{"compound": "C₂SiTi", "space_group": "R3m, #160", "system": "-1% biaxial strain in the (0001) plane", "method": "r2SCAN meta-GGA", "remark": "without LO-TO splitting", "highest phonon wavenumber at q = 0 (without LO–TO splitting) [cm⁻¹]": 775}
{"compound": "MgPb₃S₅Sn", "space_group": "I4mm, #107", "method": "PET-OMAD-S (machine-learned potential)", "remark": "without LO-TO splitting", "highest phonon wavenumber at q = 0 (without LO–TO splitting) [cm⁻¹]": 323}